Simulation summary

sodium thioarsenite (Na3AsS3) (#198), sulfur monovacancy by r2SCAN with HSE06 band edges => unpaired electrons (charge +2) 0.00, unpaired electrons (charge +1) 1, unpaired electrons (charge 0) 0.00